{"compound": "pseudobrookite MgTi2O5(001)", "system": "9.9 Å thick", "method": "LDA", "mean distance to the nearest neighbour [Å]": 1.830, "distance between the film's outermost nuclei [Å]": 8.842, "shortest distance between two atoms [Å]": 1.674}
{"compound": "Mo3InTe3", "space_group": "P63/m", "system": "(0001) surface, 4.6 Å film", "method": "PBE", "mean distance to the nearest neighbour [Å]": 2.731, "distance between the film's outermost nuclei [Å]": 2.663, "shortest distance between two atoms [Å]": 2.578}
{"compound": "orthorhombic IrSnO4(100)", "space_group": "Cmmm", "system": "13.3 Å thick", "method": "PBE", "mean distance to the nearest neighbour [Å]": 2.000, "distance between the film's outermost nuclei [Å]": 12.65, "shortest distance between two atoms [Å]": 1.952}
{"compound": "AuTlI4", "space_group": "P21/c", "system": "sheet, 1 layer", "method": "rev-vdW-DF2", "mean distance to the nearest neighbour [Å]": 2.820, "height between the outermost atoms [Å]": 3.788, "lattice constant a [Å]": 4.465, "lattice constant b [Å]": 7.833}
{"compound": "trigonal In2GaAs2Sb(11-20)", "space_group": "P3m1", "system": "8.6 Å thick", "method": "PBEsol", "mean distance to the nearest neighbour [Å]": 2.573, "distance between the film's outermost nuclei [Å]": 7.705, "shortest distance between two atoms [Å]": 2.432}
{"compound": "tetragonal Ba2SnO4(001)", "space_group": "I4/mmm", "system": "13.4 Å thick", "method": "PBE", "mean distance to the nearest neighbour [Å]": 2.285, "distance between the film's outermost nuclei [Å]": 10.87, "shortest distance between two atoms [Å]": 2.067}
{"compound": "Ti2Mo2CN", "space_group": "I-4m2", "system": "(100) surface, 8.4 Å film", "method": "PBEsol", "mean distance to the nearest neighbour [Å]": 2.009, "distance between the film's outermost nuclei [Å]": 6.714, "shortest distance between two atoms [Å]": 1.966}
{"compound": "trigonal Si2CGe(11-20)", "space_group": "P3m1", "system": "5.2 Å thick", "method": "PBEsol", "mean distance to the nearest neighbour [Å]": 2.059, "distance between the film's outermost nuclei [Å]": 4.698, "shortest distance between two atoms [Å]": 1.804}
{"compound": "monoclinic Ni2Cu5(100)", "space_group": "C2/m", "system": "8.2 Å thick", "method": "r2SCAN", "mean distance to the nearest neighbour [Å]": 2.446, "distance between the film's outermost nuclei [Å]": 7.515, "shortest distance between two atoms [Å]": 2.393}
{"compound": "face-centered cubic Ni(111)", "system": "4.0 Å thick", "method": "PBEsol", "mean distance to the nearest neighbour [Å]": 2.405, "distance between the film's outermost nuclei [Å]": 1.946, "shortest distance between two atoms [Å]": 2.405}
{"compound": "rhombohedral CdZnS2(11-20)", "space_group": "R3m", "system": "5.9 Å thick", "method": "r2SCAN", "mean distance to the nearest neighbour [Å]": 2.334, "distance between the film's outermost nuclei [Å]": 4.421, "shortest distance between two atoms [Å]": 2.253}
{"compound": "RhNiAl2", "space_group": "P4/mmm", "system": "(110) surface, 6.2 Å film", "method": "PBEsol", "mean distance to the nearest neighbour [Å]": 2.475, "distance between the film's outermost nuclei [Å]": 4.288, "shortest distance between two atoms [Å]": 2.396}
{"compound": "hexagonal CsMgCl3", "space_group": "P63/mmc", "system": "(11-20) surface, 14.9 Å film", "method": "PBE", "mean distance to the nearest neighbour [Å]": 2.712, "distance between the film's outermost nuclei [Å]": 14.36, "shortest distance between two atoms [Å]": 2.449}
{"compound": "Ta3Ge2Si4", "space_group": "C222", "system": "(001) surface, 6.6 Å film", "method": "PBEsol", "mean distance to the nearest neighbour [Å]": 2.601, "distance between the film's outermost nuclei [Å]": 4.645, "shortest distance between two atoms [Å]": 2.577}
{"compound": "VReSi4", "space_group": "C2/m", "system": "(100) surface, 7.7 Å film", "method": "PBEsol", "mean distance to the nearest neighbour [Å]": 2.503, "distance between the film's outermost nuclei [Å]": 6.319, "shortest distance between two atoms [Å]": 2.484}
{"compound": "wurtzite ZnSe", "space_group": "P63mc", "system": "(10-10) surface, 6.9 Å film", "method": "PBEsol", "mean distance to the nearest neighbour [Å]": 2.369, "distance between the film's outermost nuclei [Å]": 5.038, "shortest distance between two atoms [Å]": 2.329}
{"compound": "rhombohedral WMoN(11-20)", "space_group": "R3m", "system": "4.3 Å thick", "method": "PBEsol", "mean distance to the nearest neighbour [Å]": 1.982, "distance between the film's outermost nuclei [Å]": 3.244, "shortest distance between two atoms [Å]": 1.937}
{"compound": "orthorhombic Sr2CuO3(010)", "space_group": "Immm", "system": "4.0 Å thick", "method": "PBE", "mean distance to the nearest neighbour [Å]": 2.091, "distance between the film's outermost nuclei [Å]": 2.786, "shortest distance between two atoms [Å]": 1.891}
{"compound": "full-Heusler Ni2MnSn(110)", "system": "4.2 Å thick", "method": "PBEsol", "mean distance to the nearest neighbour [Å]": 2.476, "distance between the film's outermost nuclei [Å]": 2.608, "shortest distance between two atoms [Å]": 2.432}
{"compound": "orthorhombic CuSeS(100)", "space_group": "Pca21", "system": "12.0 Å thick", "method": "PBE", "mean distance to the nearest neighbour [Å]": 2.284, "distance between the film's outermost nuclei [Å]": 10.35, "shortest distance between two atoms [Å]": 2.213}
{"compound": "hexagonal ThAg2(11-20)", "space_group": "P6/mmm", "system": "9.6 Å thick", "method": "r2SCAN", "mean distance to the nearest neighbour [Å]": 2.940, "distance between the film's outermost nuclei [Å]": 7.387, "shortest distance between two atoms [Å]": 2.770}
{"compound": "rhombohedral BeTiCTe(11-20)", "space_group": "R3m", "system": "5.0 Å thick", "method": "PBEsol", "remark": "doubtful: the cells may differ in a second way, such as a distortion that only some of them made, so their differences needn't come from the stated change", "mean distance to the nearest neighbour [Å]": 1.932, "distance between the film's outermost nuclei [Å]": 4.334, "shortest distance between two atoms [Å]": 1.746}
{"compound": "monoclinic Al4P2AsSb(010)", "space_group": "Cm", "system": "6.1 Å thick", "method": "PBE", "mean distance to the nearest neighbour [Å]": 2.414, "distance between the film's outermost nuclei [Å]": 4.935, "shortest distance between two atoms [Å]": 2.336}
{"compound": "monoclinic Sn2GeSi(010)", "space_group": "Cm", "system": "8.2 Å thick", "method": "PBEsol", "mean distance to the nearest neighbour [Å]": 2.606, "distance between the film's outermost nuclei [Å]": 5.656, "shortest distance between two atoms [Å]": 2.452}